Simulation summary

compound, symmetry, case, method, remark, result
gas-phase reaction BMe2I → BMe2 + I, -, -, PBE0-D3(BJ), not checked against measurements, BDE at 298 K 352.3 kJ/mol; reaction entropy at a temperature of 298 K and a pressure of 1 bar 132 J/(mol K)
bond scission of adsorbed CH2NCH that gives CH2N* and CH* on Si-terminated WSi2(112) with the tetragonal crystal structure, -, -, RPBE//rev-vdW-DF2, not checked against measurements; the surface itself rearranges, "reaction energy E_rxn, non-interacting separate adsorbates -0.52 eV"
Si(100)-(2×1):H with one H per dimer atom, -, "reaction Si-H* + HfCpCl3 → Si-Cl* + HfH(C5H5)Cl2 (HfCpCl3 = trichloro(cyclopentadienyl)hafnium), 1.18 nm² cell", r²SCAN+rVV10, -, d_TS(Si–Cl) of the bond formed in the reaction 2.21 angstrom; d_TS(Hf–H) of the bond formed in the reaction 1.92 angstrom; d_TS(Si–H) of the bond cleaved in the reaction 2.00 angstrom; d_TS(Hf–Cl) of the bond cleaved in the reaction 2.67 angstrom; lower limit of the transition-state imaginary frequency 43 cm⁻¹; ΔZPE‡ relative to the separated reactants -0.01 eV
a-InGaZnO4 at a low density of 5.24 g/cm³, -, "O atom (bonded to 1 In and 2 Ga; 2.48 Å from the defect) at interstitial H (charge -1; as H on metal; nearest metals Ga at 1.6 Å, Ga at 1.8 Å, Ga at 2.6 Å, Zn at 2.7 Å and Zn at 3.4 Å)", r²SCAN, "not checked against measurements; a learned potential made the glass; usually not the lowest form at this charge; without the cell's charged background, about 0.2 eV higher per unit of positive charge; with the core hole its sign may differ", "O 1s binding energy shift in the initial-state approximation, relative to the O mean in the pristine film 0.36 eV; O 1s binding energy shift in the initial-state approximation, relative to the same atom without the defect -0.04 eV"
O vacancy near the interface of orthorhombic Hf0.5Zr0.5O2(100) on amorphous SiO2, -, "3.0 Å into the amorphous SiO2 from interface 1, at a site bonded to 2 Si", HISS, one site in one model; shallow levels aren't counted, thermodynamically stable charge state at E_F = E_VBM of orthorhombic Hf0.5Zr0.5O2 2 e; stable charge state with the Fermi level at the CBM of orthorhombic Hf0.5Zr0.5O2 0.00 e
Ru(acac)3* → Ru(acac)2* + acac* on Ru(0001), -, acac: acetylacetonate, harmonic transition-state theory on RPBE//rev-vdW-DF2, DFT didn't follow the whole path, "base-10 logarithm of the per-site reverse rate constant in s⁻¹ at 300 °C and unit coverages 5.6; log10 γ at 300 °C, γ = reaction probability per gas-surface collision -21.9"
anatase cell of 16 TiO2 units in which lanthanum replaces 2 of the titanium atoms and 1 oxygen atom is missing, -, "lowest arrangement found, stress-free, space group P1, the ideal anatase cell's axes a ≤ b, single domain at 0 K and fixed strain", r²SCAN+rVV10 with PBEsol's Born charges and ε∞, "this method missed its lab check; the anatase cell is partly reconstructed; functionals give different space groups; seems to include a switch that may be irreversible; the cell is polar, so this may be a frozen ferroelectric's response", "differential permittivity along a averaged over fields from −1 to +1 MV/cm 85.0; field-induced polarization along a at 1 MV/cm (stiffer sense) 6.23 μC/cm²; stored energy density ∫E dP from 0 to 1 MV/cm along a, in the stiffer sense 3.15 J/cm³; field-induced polarization along a at 1 MV/cm (softer sense) 8.65 μC/cm²; a-axis stored energy density U at 1 MV/cm for the softer polarity 3.47 J/cm³"
hydroxylated α-quartz SiO2(0001) (9.7 geminal silanols/nm²), -, "etch step (*O)SiF3 + HCl(g) + NH3(g) → *OH + NH3(g) + SiClF3(g) (HCl breaking the last Si-O back bond, with NH3 as the proton's relay; once the site has reacted with 1 HF), 1.44 nm² cell", r²SCAN+rVV10, -, "highest occupied level of the slab relative to the vacuum level before reaction -8.18 eV; vacuum-aligned LUMO level of the starting slab -1.93 eV; vacuum-referenced energy of the slab's highest occupied state after reaction and desorption of any volatile product -8.13 eV; vacuum-aligned lowest unoccupied level of the product slab, free of gaseous products -1.89 eV"
θ-CuAl2 (112)[1-10] STGB containing Co substituted for Cu, -, 1.21 solute atoms per nm², GGA-PBEsol, not checked against measurements; may include another fault beside the boundary; a lower structure may exist, lowest segregation energy relative to the same kind of site in bulk CuAl2 (negative if bound) -0.52 eV
clean m-HfO2(-111), -, "C atom (bonded to 3 H and C; one of 2 alike) of intact adsorbed ZnEt2, coverage 0.76 per nm²", r²SCAN+rVV10, -, smallest bond length d(C–H) 1.09 angstrom; length of the longest carbon–hydrogen bond 1.10 angstrom; bond length d(C-C) 1.53 angstrom; z coordinate relative to the highest non-hydrogen atom of the slab without adsorbate 1.8 angstrom
bare Ir(111), -, "surface Ir atom (bonded to H and 9 Ir, and to Al of the adsorbate; 0.1 Å above the adsorbate-free surface's top heavy atom) beside reacted AlHMe2 (split into CH3Al (on Ir), H (on Ir) and CH3 (on Ir)), coverage 0.98 per nm²", RPBE ΔSCF on r²SCAN+rVV10 geometries, "its lab check passed, but had no case like this; other products may be lower", "Ir 4f7/2 binding energy (referenced to the Fermi level, calibrated to one measured line) 60.68 eV; ΔBE(Ir 4f7/2) vs. the substrate peak -0.13 eV"
rutile TiO2, P42/mnm, "Fe on Ti's site, charge -2, spin 2, about D2h symmetry, nucleus: Fe with 6 O at 2.04 to 2.10 Å, part of the defect and with the most spin", r²SCAN on HSE06 geometries, "transition-metal guests' couplings missed their lab check; the orbital term is left out, and may be large", isotropic hyperfine constant a of iron-57 -19.0 MHz; iron-57 axial hyperfine constant (A∥ − A_iso)/2 4.14 MHz
Cu(111) without adsorbates, -, "one impact of a neutral 25 eV Ne atom, incident along the normal, aimed at a point 0.1 Å from the highest Cu atom, on a line that passes 0.10 Å from Cu at the top and 1.36 Å from Cu 2.1 Å below the top, slab at 0 K, depths below the host's highest atom, negative above it", r²SCAN molecular dynamics, "the pseudopotentials make the closest collision's repulsion too low; one trajectory, not a mean", shortest projectile–atom distance in the 0.8 fs snapshot 3.47 angstrom; shortest projectile–atom distance in the 5 fs snapshot 2.82 angstrom; shortest projectile–atom distance in the 9.3 fs snapshot 2.18 angstrom; shortest projectile–atom distance in the 13.6 fs snapshot 1.54 angstrom; shortest projectile–atom distance in the 18.5 fs snapshot 1.13 angstrom; shortest projectile–atom distance in the 23 fs snapshot 1.56 angstrom
the aqueous cleavage of the In-O bond of In(OH)2(H2O)-OIn(OH)2(H2O) (a cluster model of In2O3) by HF, -, "3 further explicit waters, etchant at 1 mol/L, a path on which the metal first binds the new group", ωB97M-V/SMD//B3LYP-D4, "this method missed its lab check; includes the metal's uptake of water; the metal may hold too few waters; forms with a further bridge, which can be much lower, were left out", "G_rel of the reactant complex (RC) at 25 °C, with the infinitely separated reactants set to zero -63.5 kJ/mol; activation free energy from the separated reactants to the first transition state (In–F bond formation) at 25 °C -27.6 kJ/mol; G_rel of the intermediate after coordination of a new non-water ligand to the metal and before bond cleavage (25 °C, reference: separated reactants) -87.0 kJ/mol; Gibbs free energy change ΔG on going from the separated reactants to the second TS (In–O scission) at 25 °C -28.9 kJ/mol; ΔG of the product complex vs. separated reactants (25 °C) -39.8 kJ/mol"
β-Si3N4, P63/m, "interstitial Au, net spin 0 μB at charge +1 and 1 μB at charge 0", HISS, such values missed their lab check, vertical emission energy for radiative electron capture at charge state +1 1.64 eV; vertical electron photoionization energy of the defect in charge state 0 3.65 eV; vertical emission energy for radiative capture of a hole by the defect in charge state 0 2.97 eV; vertical absorption energy for exciting a valence band electron to the defect at charge +1 4.99 eV
wurtzite-type GaN with calcium substituted on 12.5% and hafnium on 12.5% of the cation sites, -, "stress-free, one quasi-random Ga36Ca6Hf6N48 cell", r²SCAN+rVV10, -, crystallographic density 6.246 g/cc; effective polar-mode frequency perpendicular to the c-axis 506 cm⁻¹; effective frequency of polar phonons polarised along c 459 cm⁻¹
Ge(110) covered with hydrogen except at the reacting site, -, "band of the Ge-P stretch of PH2 bonded to Ge (mixed with the motion of the slab's own bonds; one mode per cell) at the reacting site after the step PH3(g) → PH2* + H* (at two bonded surface atoms (bare Ge and bare Ge)), 1.4 nm² cell", rev-vdW-DF2, the product may have lower forms, band position (harmonic approximation) 321 cm⁻¹
the gas-phase dissociative electron attachment e⁻ + tBuSH → (CH3)2CSH⁻ + CH3, -, parent molecule: tert-butanethiol, PBE0-D3(BJ)//ωB97X-D3(BJ), not checked against measurements, thermodynamic threshold energy at 0 K 2.86 eV
BC/γ-TiAl(110) (Al-terminated), -, -, optB88-vdW//rev-vdW-DF2, the same calculation in rev-vdW-DF2 missed its lab check, "formation energy relative to BH3(g), CH4(g) and H2(g) 0.35 eV"
"bare (010) surface of NiSi (space group Pnma, b < a and b < c)", -, "Cl atom (in Cl3Si; bonded to Si; one of 2 alike) of reacted SiCl4 (split into Cl3Si (on Ni and Si) and Cl (on Si)), coverage 0.89 per nm²", RPBE ΔSCF on r²SCAN+rVV10 geometries, "its lab check passed, but had no case like this; the thin slab distorts; the surface is metastable, as it has a lower form; other products may be lower", "Cl 2p3/2 binding energy (referenced to the Fermi level, calibrated to one measured line) 199.61 eV"
CO adsorbed on Ni(111), -, -, detailed balance with unit sticking on r²SCAN+rVV10//rev-vdW-DF2, the same calculation in rev-vdW-DF2 missed its lab check on binding energies, log10(k_des/s⁻¹) at 200 °C -4.9; log10(k_des/s⁻¹) at 300 °C -1.3; log10(k_des/s⁻¹) at 400 °C 1.2
gas-phase reaction PdCp(allyl) + H2O → Pd(allyl)(OH) + CpH, -, -, transition-state theory on ωB97M(2)//PBE0-D3(BJ), not checked against measurements; the saddle lies below the separated products; the barrier from the reactants' complex may be much higher, log10 of the rate per molecule in s⁻¹ at a co-reactant partial pressure of 100 Pa and 200 °C -7.7; log10 of the rate per molecule in s⁻¹ at a co-reactant partial pressure of 100 Pa and 300 °C -5.2; log10 of the rate per molecule in s⁻¹ at a co-reactant partial pressure of 100 Pa and 400 °C -4.1
gaseous BClI2, -, name: chlorodiiodoborane, ωB97M-V//ωB97X-D3(BJ), not checked against measurements, adiabatic ionization energy (rearranged cation) 9.37 eV; vertical first electron affinity 0.59 eV; EA (adiabatic) 1.01 eV; vertical detachment energy of the anion 1.87 eV
"antipolar orthorhombic (Pbca) Hf0.5Zr0.5O2 doped with 3.12 cat.% Ca, charge-compensated by oxygen vacancies on 1.56% of the O sites", -, "clamped to the polar phase's (001) plane at +2% biaxial strain, in its own lowest orientation, one quasi-random Zr16Hf15CaO63 cell", HSE06 on r²SCAN+rVV10 geometries, not checked against measurements, calculated band gap (counting any defect levels) 5.5 eV